DFT results

[r2SCAN+rVV10] Bi–K co-substituted SrZrO₃ perovskite, 1 Bi + 1 K on Sr sites in a 8-f.u. cell, most favorable arrangement found, cell and ions relaxed, space group P1, referred to pseudo-cubic axes a ≤ b ≤ c (remark: this method missed its lab check; functionals give different space groups; the cell is polar, so this may be a frozen ferroelectric's response): soft phonon frequency for polarization along a = 213 cm^-1, polar soft-mode frequency ω_SM along b = 61 cm^-1, wavenumber of the soft transverse optical phonon polarised along c = 53 cm^-1, relative contribution of the soft mode to the lattice dielectric constant along a = 0.15, proportion of the ionic dielectric response along b arising from the soft phonon = 0.14, proportion of the ionic dielectric response along c arising from the soft phonon = 0.15
[DD-PBE0 on HSE06 geometries] zinc-blende indium monophosphide, Mg-vacancy pair (Mg(In)–V(P)), charge +1, spin 1/2, about C3v symmetry, nucleus: P with 4 In at 2.55 to 2.56 Å, 6.31 Å from the atom with the most spin, mean of 6 alike (remark: this charge is never the stable one; the isotropic part lacks core polarization): A_iso(³¹P) = 14.3 MHz, ³¹P anisotropic hyperfine coupling constant b (A∥ = a + 2b) = 1.34 MHz
[RPBE//r2SCAN+rVV10] β-Si3N4(0001) with 6.0 NH2 and 6.0 NH per nm², reaction N-Ta(NtBu)(NEt2)2* + NH3 + NH3 → N-Ta(NtBu)(NH2)(NEt2)* + HNEt2 + NH3 (co-reactant's ligand exchange; following N-H* + Ta(NtBu)(NEt2)3 → N-Ta(NtBu)(NEt2)2* + HNEt2; the grafted Ta is bonded to one NH of the surface), 1.50 nm² cell (remark: r2SCAN+rVV10 missed its lab check on barriers): E_a (from the adsorbed state) = 1.69 eV, transition-state energy relative to the separated reactants = 1.53 eV, reverse energy barrier from the product state before desorption = 0.78 eV
[LC-ωPBE-D3(BJ)/SMD//B3LYP-D4] Si-H bond breaking by aqueous NH₂O⁻ etchant on silicon (Si(SiH₃)₂F-H cluster model), associative attack at 1 molar etchant, with 3 more water molecules included explicitly (remark: this method missed its lab check; the change with temperature is unreliable): log10 of the reaction rate per bond in 1/s from the Eyring equation at 80 °C with 1 M etchant = 0.8
[DFT (r2SCAN)] titanium aluminum nitride Ti₂AlN (space group No. 194), Cl in an interstitial position (Clᵢ), Cl absorbed from Cl₂ gas into its preferred site, coordinated to 2 Ti and 3 Al (remark: not checked against measurements): energy of solution ΔE_sol (ZPE not included) = 1.94 eV, solution energy E_sol including zero-point energy = 1.98 eV
[PBEsol on HSE06 geometries] rutile SnO2 (space group P42/mnm), N on O's site next to Zn on Sn's site, charge +2, spin 1/2, about C1 symmetry, nucleus: Sn with 6 O at 1.99 to 2.26 Å, 3.17 Å from the atom with the most spin: local spin population from Voronoi analysis = 0.015 electrons
[r2SCAN+rVV10//rev-vdW-DF2] reaction Ti(CH3NCH2)(N(CH3)2)Cl2* → Ti(N(CH3)2)Cl2* + CH3NCH2* on Si-terminated C49-TiSi2(021) (axes a < c < b) (remark: the same calculation in rev-vdW-DF2 missed its lab check): barrier height from the adsorbed reactant to the transition state = 0.77 eV
[DFT (r2SCAN)] monoclinic gallium sesquioxide, Sb replacing Ga (Sb(Ga)), 6-fold O-coordinated Ga site, mean distance 2.00 Å, total magnetic moment 1 μB for q = +1 and 0 μB for q = 0 (remark: one charge is never the lowest (negative U); the host also self-traps holes; such energies were too low in their lab check): vertical transition energy for radiative hole capture, initial charge state 0 = 1.42 eV